DFT results

r2SCAN gives Bi2MoO12PbV2 in P-4, No. 81 a net magnetization of 0.00 μB/atom. r2SCAN gives SrCu2Si in Cmcm a ΔH_f of -0.24 eV atom⁻¹. r2SCAN predicts that Ca5O6Zn in C2/m, No. 12 has a net magnetization of 0.00 μB/atom. r2SCAN+rVV10 predicts that GeSe in P2_13, No. 198 has a net magnetization of 0.00 μB/atom. r2SCAN predicts that CoTc3 in P6_3/mmc, No. 194 has a bulk elastic modulus of 298 GPa. r2SCAN gives Se5Y4 in I4/m, No. 87 a crystal density of 5.30 g/cm³, a formation energy ΔE_cp relative to the most competing phases of 9 meV atom⁻¹, a cohesive energy of 5.38 eV atom⁻¹ and a density of states at the Fermi level of 0.34 per eV per atom. r2SCAN gives La2O3Y in P-3m1, No. 164 a crystal density of 7.19 g/cm³, a formation energy ΔE_cp relative to the most competing phases of 65 meV atom⁻¹, a cohesive energy of 6.50 eV atom⁻¹ and a density of states at the Fermi level of 0.48 per eV per atom. r2SCAN gives the (010) surface of Cu2NiGe in Pmmn (no spin) a work function φ of 4.87 eV. r2SCAN gives Li2O3Se2Si2 in P2, No. 3 a ΔH_f of -2.04 eV atom⁻¹. an optimally tuned hybrid (PBE-based) gives AsGeInSi in I2_12_12_1, No. 24 an optimally tuned short-range exact-exchange fraction of 26.1 % and a spread of the Wannier function used for tuning of 2.77 Å². r2SCAN gives BaF6Pb in R-3m, No. 166 a bulk elastic modulus of 54 GPa. r2SCAN predicts that C2LiO2Zr3 in R-3m, No. 166 has a crystal density of 5.82 g/cm³, a formation energy ΔE_cp relative to the most competing phases of 28 meV atom⁻¹, a cohesive energy of 6.93 eV atom⁻¹ and a density of states at the Fermi level of 0.11 per eV per atom. r2SCAN+U gives Mn31O32Sb in Cm, No. 8 (remark: the magnetic order is undecided) a net magnetization of 0.08 μB/atom. r2SCAN predicts that AlLu2Ru in Amm2, No. 38 has a crystal density of 9.46 g/cm³, a formation energy ΔE_cp relative to the most competing phases of 148 meV atom⁻¹, a cohesive energy of 5.05 eV atom⁻¹ and a density of states at the Fermi level of 0.67 per eV per atom. HSE06 predicts that Al4C4Hf in P-3m1, No. 164 has a calculated smallest direct gap of 1.34 eV and a calculated band gap with SOC of 0.44 eV. r2SCAN gives Mg2O8W3 in P6_3mc, No. 186 a volume per atom of 11.0 Å³/atom. r2SCAN predicts that InTaF6 in R-3m has a bulk elastic modulus of 20 GPa. HSE06 gives Ba3Ca2Si2N6 in C2/c a calculated smallest direct gap of 2.77 eV and a calculated band gap with SOC of 2.63 eV. r2SCAN gives O7TaY3 in Cmcm, No. 63 a ΔH_f of -3.71 eV atom⁻¹. r2SCAN predicts that MgO5Te2 in Pbcn, No. 60 (remark: with most of the surface rearranged) has a mean surface energy of the equilibrium morphology of 0.46 J/m^2, a surface area fraction of the dominant form on the equilibrium crystal shape of 56 %, a flatness of the Wulff construction of 1.49, an elongation of the crystal's equilibrium form of 1.07, a sphericity of the equilibrium crystal shape of 0.89 and a formation energy of a 5 nm nanoparticle of -1.546 eV atom⁻¹. r2SCAN gives As3STh2 in P2_1/m, No. 11 a crystal density of 8.51 g/cm³, a formation energy ΔE_cp relative to the most competing phases of -38 meV atom⁻¹, a cohesive energy of 5.44 eV atom⁻¹ and a density of states at the Fermi level of 0.20 per eV per atom. a fit to the RPA's screening (on r2SCAN's bands) gives GaLiO2 in Pnma, No. 62 a range-separation parameter μ of 1.38 Å⁻¹. r2SCAN predicts that ordered Cs0.5Li0.5BC7 in Pmm2, No. 25 has an elongation of the crystal's equilibrium form of 1.07, a surface area fraction of the dominant form on the equilibrium crystal shape of 78 % and a mean surface energy of the equilibrium morphology of 0.73 J/m^2. HSE06 gives Ge2NiO6 in Pnma, No. 62 a calculated bandgap energy of 2.16 eV. HSE06+D3 predicts that HgTe4W2 in R-3m, No. 166 has a calculated bandgap energy of 1.16 eV. r2SCAN gives GeNa4Nb2O12Te in C2/m, No. 12 a net magnetization of 0.00 μB/atom. r2SCAN gives Ag2Hg2S4SeSi in P1, No. 1 a crystal density of 5.97 g/cm³, a formation energy ΔE_cp relative to the most competing phases of 44 meV atom⁻¹ and a cohesive energy of 2.91 eV atom⁻¹. r2SCAN gives CuLiO2 in Pnma, No. 62 a bulk elastic modulus of 84 GPa. HSE06 predicts that CaLi2Mg2N2O in R-3m, No. 166 has a calculated smallest direct gap of 3.33 eV. HSE06+D3 gives CaIn2P2 in R-3m a calculated smallest direct gap of 1.49 eV and a crystal density of 4.66 g/cm³. r2SCAN predicts that As6HfMg4Rh6 in Im-3m, No. 229 has a net magnetization of 0.00 μB/atom. band alignment (HSE06, as a correction to r2SCAN+rVV10) gives the (0001) surface of Mg7O6(OH)F in P-3m1 (against: CdTe) a HSE06 CBO vs. CdTe at the lowest-energy facet of 1.83 eV, a HSE06 hole injection barrier from CdTe at the lowest-energy surface of 3.05 eV and a minimum band offset relative to CdTe (HSE06) of 1.83 eV.